Compound & Symmetry & System & Theory & Remark & Highest-frequency Γ mode without LO–TO splitting [cm⁻¹] \\
\hline
orthorhombic Sr2Ni2Al intermetallic & No. 71 & - & MACE-MPA-0 (machine-learned potential) & without LO-TO splitting & 303 \\
tetragonal FeAg8 intermetallic & No. 139 & - & PET-OMat-S (machine-learned potential) & without LO-TO splitting & 153 \\
Ag3Rh3Cu6Al4 & Cm & - & GGA-PBEsol & without LO-TO splitting & 359 \\
Cs2TiClBr5 & I4mm & - & PET-MAD-S 1.6 (machine-learned potential) & without LO-TO splitting & 313 \\
hexagonal AsC2GeMo4 & No. 187 & - & MACE-MPA-0 (machine-learned potential) & without LO-TO splitting & 392 \\
orthorhombic C5H5NO3 & No. 62 & - & r2SCAN+D3(BJ) & without LO-TO splitting & 3218 \\
HfWO5 & Pm & - & PET-OMat-S (machine-learned potential) & without LO-TO splitting & 896 \\
orthorhombic As2Bi3Ga3In2 & No. 44 & - & SevenNet-0 (machine-learned potential) & without LO-TO splitting & 196 \\
tetragonal TaTi5Co2 intermetallic & No. 115 & - & GGA-PBEsol & without LO-TO splitting & 322 \\
triclinic C7H7NO3S & No. 2 & under 2 GPa pressure & r2SCAN+D3(BJ) & without LO-TO splitting & 3258 \\
tetragonal Sc2NbSb (scandium niobium antimonide) & No. 123 & - & GGA-PBEsol & without LO-TO splitting & 257 \\
rhombohedral C2FeMgO6 & No. 148 & - & MACE-MPA-0 (machine-learned potential) & without LO-TO splitting & 1322 \\
hexagonal NiWAs2 (nickel tungsten arsenide) & No. 194 & - & HSE & without LO-TO splitting & 279 \\
InB2NSb2 & P3m1 & - & PET-MAD-S 1.6 (machine-learned potential) & without LO-TO splitting & 914 \\
cubic TiCo4Cu intermetallic & No. 216 & - & r²SCAN & doubtful; without LO-TO splitting & 408 \\
cubic TaRuFeIn intermetallic & No. 216 & - & MACE-MPA-0 (machine-learned potential) & without LO-TO splitting & 231 \\
rosiaite (lead metaantimonate) & - & +1.5% axial strain in the [1-100] direction & GGA-PBEsol & without LO-TO splitting & 635 \\
tetragonal PtAl4Pb intermetallic & No. 123 & - & PET-OMat-S (machine-learned potential) & doubtful: it relaxed to a cell whose proportions differ from the given one's by over 8%; without LO-TO splitting & 294 \\
Ca3Sc2O6 & I4/mmm & - & GGA-PBEsol & without LO-TO splitting & 711 \\
cubic TaIr2 intermetallic & No. 227 & - & GGA-PBEsol & without LO-TO splitting & 298 \\
monoclinic BaLaAlS4 (barium lanthanum aluminum sulfide) & No. 11 & - & PET-MAD-S 1.6 (machine-learned potential) & without LO-TO splitting & 471 \\
tetragonal Ag2Hg2TiS4 (silver mercury titanium sulfide) & No. 121 & - & r²SCAN & without LO-TO splitting & 374 \\
orthorhombic MgCrFe2B4 (magnesium chromium iron boride) & No. 47 & - & SevenNet-0 (machine-learned potential) & without LO-TO splitting & 948 \\
tetragonal MoIrRh3Ni3 intermetallic & No. 115 & - & MACE-MPA-0 (machine-learned potential) & without LO-TO splitting & 199 \\